DFT results

Within r²SCAN+rVV10, monoclinic C8H20AsLiO4 (No. 15) is found to have a largest local magnetic moment (spin contribution) of 0.753 μ_B.